DFT results

When a free-standing 1.54 nm diameter [001] nanowire of HfSi2 [Cmcm] (42 atoms per repeat, as Hf14Si28, 300 K, current along the wire) is calculated with PBEsol + non-self-consistent spin-orbit coupling on rescaled r²SCAN geometries (remark: not checked against measurements; partly reconstructed from the ideal cut), the ballistic conductance is 5.58 G₀, the ballistic conductance per cross-sectional area is 0.234 ×10¹⁵ S/m², the ratio to the bulk's ballistic conductance per area is 0.563 and the ratio to the bulk's conductivity (at the same constant relaxation time) is 0.280.